Calculated properties

1. AlZnY2 in Amm2, No. 38, substitutional Li impurity at the Zn site (Li_Zn), substituted fraction x = 1/6: DFT (r2SCAN) density of states within about 0.4 eV of the Fermi level 0.913 states/eV per atom
2. (11-20)-oriented AlGaPAs surface in P3m1, No. 156, 3.9 Å thin film: GW (G0W0 from r2SCAN) computed smallest direct gap 3.760 eV
3. (100)-oriented Rh7Cr3 surface in C2/m, No. 12, 13.2 Å thin film: DFT (PBEsol) (remark: not the ground state) density of states within about 0.2 eV of the Fermi level 1.246 states/eV per atom, spin polarisation near the Fermi level 33.08 %, largest spin moment on one atom 2.735 μB
4. (11-20)-oriented VInMgCl6 surface in P312, No. 149, 9.5 Å thin film: DFT (r2SCAN) mean distance to the nearest neighbour 2.402 Å, distance between the film's outermost nuclei 9.450 Å, shortest distance between two atoms 2.227 Å